| Formula | Space group | System | Functional | Remark | Result |
|---|---|---|---|---|---|
| Cu2HgSiS4 | I-42m, #121 | - | HSE06 | - | formation energy per atom -0.51 eV atom⁻¹ |
| ordered Zr0.375Ti0.625N | R-3m, #166 | - | LDA | - | DOS within ~0.4 eV of EF 0.392 states/eV per atom |
| ordered Zr0.2Ti0.8 | C2/m, #12 | substitutional scandium impurity at the titanium site, 1/24 substitution | r2SCAN+SOC | doubtful: it includes the strain energy of another functional's geometry | substitution energy 0.23 eV |
| Zr4Ni8AlGaSb2 | C2/m, #12 | - | SevenNet-l3i5 (machine-learned potential) | - | compression modulus 147 GPa |
| Li2EuGeS4 | I-42m | (100) surface, 13.0 Å film | PBEsol | - | magnetization M 0.88 μ_B/atom |
| LiCo6Ge6 | P6/mmm, #191 | (10-11) facet, 11.2 Å slab | PBEsol | - | WF 4.92 eV |
| YMn4Si2 | Cmmm | - | LDA | doubtful: it includes the strain energy of another functional's geometry | formation energy per atom -0.55 eV atom⁻¹ |
| Ta2Ti3WRu6 | Immm, #71 | - | r2SCAN | - | mean interatomic distance between titanium and its 8 nearest neighbouring atoms 2.699 angstrom |
| Hf5Fe4Zn | P4/mmm, #123 | (110) facet, 8.8 Å slab | r2SCAN | - | WF 4.35 eV |
| ZrTiCSe | P-6m2, #187 | neutral interstitial zirconium, 32-atom host supercell, chemical potentials taken from the elemental phases | PBEsol | - | E_form 8.11 eV |
| Ta3NbMo4 | P4/mmm | Hf substituting for Nb, 1 in 4 | r2SCAN | - | unit cell dimension a 4.556 angstrom; lattice parameter c 6.442 angstrom; doped-site bond distance d_avg, averaged over the 8 nearest neighbours 2.822 angstrom; relative change in volume per atom 0.404 % |
| Hf2Cr3Si | P6_3/mmc, #194 | substitutional germanium impurity at the silicon site, 25% Ge doping | r2SCAN+SOC | - | DOS within ~0.4 eV of EF 0.872 states/eV per atom |
| CaRu2Ga3 | Cmcm, #63 | - | LDA | - | DOS within ~0.4 eV of EF 0.572 states/eV per atom |
| MgBeSi2AsP3 | P1, #1 | - | HSE03 | - | calculated E_gap 1.66 eV |
| AlIn2GaPAs3 | Cm, #8 | - | PET-MAD-S 1.6+D3(BJ) (machine-learned potential) | - | V/N 24.5 A^3/atom |
| MnRhPtAl | F-43m, #216 | (110) facet, 6.4 Å slab | WC | - | magnetization M 1.10 μ_B/atom |
| Sc4PdNi2Zn | R-3m, #166 | (10-10) facet, 5.2 Å slab | r2SCAN | - | DOS within ~0.2 eV of EF 0.850 states/eV per atom |
| HfZr2Cr2N5 | C2/m | (001) surface, 9.8 Å film | HSE06 | doubtful: the result may have an error that comes from the set-up or the analysis | maximum site-projected spin moment 2.872 Bohr magnetons |
| TiPd2Sn | I4/mmm, #139 | - | HSE06 | - | calculated E_gap 0.00 eV |
| HfZrTaS6 | - | substitutional arsenic impurity at the sulfur site (next to 1 Hf and 2 Zr) in a sheet, 1/18 substitution | BEEF-vdW | - | WF 5.55 eV |
| Rh3Al | I4/mmm, #139 | (100) facet, 5.7 Å slab | PBEsol | - | surface energy γ 2.58 J m-2 |
| Au3AgIn5 | I-4m2 | (100) surface, 6.9 Å film | HSE06 | doubtful | DOS within ~0.2 eV of EF 0.307 states/eV per atom |
| TiRhCoZn | F-43m, #216 | (110) facet, 6.2 Å slab | r2SCAN | - | WF 4.48 eV |
| FeCl4 | Cmmm, #65 | neutral interstitial iron, chlorine-rich, 30 atoms/cell | BEEF-vdW | doubtful: it includes the strain energy of another functional's geometry | E_form -0.60 eV |